Cu₃O₄ (space group Fm3̄m, no. 225) was studied in DFT-r2SCAN, where its bulk modulus equals 136 GPa.

Ti2AuGa (space group P4/mmm) was studied in DFT-r2SCAN (remark: the magnetic order is undecided), where its largest atomic moment equals 0.73 μB, its magnetisation equals 0.00 T, its size of the spin polarisation at Fermi level equals 0.00 % and its lead of parallel spins over the best other order equals -4 meV per magnetic atom.

Within r2SCAN+rVV10, AgBe2InTe4 (space group I-4) is found to have a density of 5.72 g/cm³, an energy above competing phases of 22 meV/atom and a cohesive energy of 3.32 eV/atom.

MgNb₃Fe₂Co₂Al₁₆ (space group P4/mmm, no. 123) was studied in DFT-r2SCAN, where its volume equals 14.7 Å³ per atom.

ZrNb₃Mn₆Fe₂ (space group P3m1, no. 156) was studied in DFT-r2SCAN, where its largest atomic moment equals 2.54 μB, its magnetisation equals 0.00 T and its size of the spin polarisation at Fermi level equals 0.00 %.

LiCoPO₄ (space group Cc, no. 9) was studied in DFT-HSE06, where its formation energy equals -2.25 eV per atom.

Within r2SCAN+U, Na₂CuO₂ (space group Immm, no. 71) is found to have a volume of 13.0 Å³ per atom.

HfSe (space group P6₃/mmc, no. 194) was studied in r2SCAN+rVV10, where its shear modulus equals 81 GPa and its Young's modulus equals 200 GPa.